Formula & Symmetry & System & Functional & Remark & Result \\
\hline
TiSnO$_{4}$ & I4$_{1}$md, no. 109 & chlorine-for-oxygen substitution (ClO), Wyck. 8b, frac. coords. 0 0.2 0.24 & r2SCAN with HSE06 band edges & further charges may be stable & E$_{ZPL}$ (hole capture, initial charge 0) 3.24 eV; relaxation energy E$_{rel}$ (hole capture, initial charge 0) 0.78 eV; average phonon energy for hole capture in charge state 0 74 meV; lower bound on the electron–phonon coupling strength (Huang–Rhys S) for hole capture at defect charge 0 10.5; classical hole capture barrier from the configuration coordinate diagram (initial charge 0) 1.95 eV; vertical emission energy for radiative hole capture by the 0 state 2.46 eV \\
Si$_{2}$N$_{2}$O (disilicon dinitride oxide) & Cmc2$_{1}$, no. 36 & complex of a nitrogen monovacancy and an aluminum-for-silicon substitution (VN–AlSi) & hybrid DFT (HSE06) & Al_Si–v_N(+2) can rearrange into a lower defect; Al_Si–v_N can rearrange into a lower defect & (2+/0) CTL above the VBM 0.96 eV; (2+/0) CTL below the CBM 5.65 eV \\
BaC$_{2}$O$_{4}$ (barium ethanedioate) & P-1, no. 2 & (-112) facet, 2 O (out of BaO$_{2}$) termination above Ba (out of BaO$_{2}$) and O, from the bulk band edges & hybrid DFT (HSE06) & - & IP 7.74 eV \\
Li$_{3}$BO$_{3}$ (trilithium borate) & P2$_{1}$/c, no. 14 & cerium-for-lithium substitution (CeLi), at (0.01, 0.23, 0.48) on a 4e lattice site & hybrid DFT (HSE06) & - & (3+/2+) CTL above the VBM 0.65 eV; (3+/2+) CTL below the CBM 6.62 eV; (2+/1+) CTL above the VBM 4.86 eV; (2+/1+) CTL below the CBM 2.41 eV; (1+/0) CTL above the VBM 5.02 eV; (1+/0) CTL below the CBM 2.25 eV \\
pyrochlore gadolinium stannate & - & oxygen vacancy hopping, ion charge: -2, path: the easiest & r2SCAN on a learned potential's paths & - & migration energy ΔE$_{m}$ 0.82 eV \\
Sb$_{2}$S$_{3}$ (diantimony trisulfide) & P-1, no. 2 & antimony-on-sulfur antisite defect (SbS), atomic position 2i: 0.28, 0.43, 0.61 & r2SCAN+rVV10 with HSE06 band edges & - & (3+/1+) CTL above the VBM 0.43 eV; (3+/1+) CTL below the CBM 2.01 eV; (1+/0) CTL above the VBM 1.25 eV; (1+/0) CTL below the CBM 1.19 eV; (0/1-) CTL above the VBM 1.28 eV; (0/1-) CTL below the CBM 1.16 eV \\
Ti(H$_{2}$PO$_{4}$)(PO$_{4}$) (titanium phosphate dihydrogen phosphate) & P2$_{1}$/c, no. 14 & - & r2SCAN+rVV10 & - & monolayer electron affinity 3.66 eV; monolayer thickness between outermost atomic centers 10.65 angstrom; interlayer distance in the bulk crystal 9.19 angstrom; shortest distance between atoms in adjacent layers 1.83 angstrom \\
(100)-oriented VAl$_{10}$ surface & Fd-3m, no. 227 & 4 Al termination above Al and, on the other side, 2 Al termination above 4 Al & DFT (r2SCAN) & - & mean surface energy γ 1.21 J/m^2; half the trace of the mean surface stress tensor (tensile positive) 2.4 N/m \\